[GGA-PBEsol] Pd₂NiPtSi₂ (space group P2₁/m, #11), (2,2) superlattice: E_form = -0.71 eV/atom
[HSE12] Po2Bi2S, sheet: calculated VBM–CBM gap = 1.23 eV
[r2SCAN meta-GGA] Y₄N (space group C2/c, #15): average nearest-neighbor distance around N (CN = 4) = 2.223 Å
[GGA-PBEsol] BaCo₂Ga₂ (space group I4/mmm, #139): a-axis length = 4.202 Å, cell length c = 10.95 Å, density = 6.775 g/cc, mean nearest-neighbour (NN) spacing = 2.557 Å, average nearest-neighbor distance around Ga (CN = 4) = 2.339 Å